Calculated properties

HSE06+D3(BJ) predicts that PtS3TeZr (P3m1) (-1% biaxial strain in the (0001) plane) has a calculated electronic band gap of 0.3 eV.

r2SCAN+D3(BJ) predicts that Ga2PoSe4 (I4/m) has a calculated electronic band gap of 1.7 eV.

HSE predicts that rock-salt CdO (-2.25% biaxial strain in the (110) plane, other dimensions held) has a calculated electronic band gap of 1.0 eV. In the lab, CdO (Fm-3m) shows an optical gap of 2.29 eV (polycrystal, direct, Burstein-shifted, electron concentration 0.9 to 1.6e20 cm-3, photocurrent quantum yield spectra).

HISS+SOC predicts that S3Y2 (C2/c) has a calculated electronic band gap of 3.2 eV. In experiments on S3Y2 (monoclinic, P21/m), the band gap is 2.58 eV.

HISS+SOC predicts that SeTaTe3Zr (P3m1) (+0.5% biaxial strain in the (0001) plane) has a calculated electronic band gap of 0.0 eV.

r2SCAN+rVV10 predicts that H6In2Ti (C2/m) has a calculated electronic band gap of 0.0 eV.

HSE predicts that rhombohedral BiFeO3 (R3c) (-3% biaxial strain in the (0001) plane, other dimensions held) has a calculated electronic band gap of 3.5 eV.

GGA-PBEsol gives W6PtAg (Pm-3) a calculated electronic band gap of 0.0 eV.

GGA-PBEsol gives ScPt2In (P4/mmm) a calculated electronic band gap of 0.0 eV.

DD-r2SCANH predicts that Ca6Se8Zr (Fm-3m) (-1.5% biaxial strain in the (001) plane) has a calculated electronic band gap of 3.1 eV.

HSE predicts that As4BaH4Sr3 (Imm2) has a calculated electronic band gap of 1.7 eV.

HSE predicts that AlOPSe2Te (P1) has a calculated electronic band gap of 2.2 eV.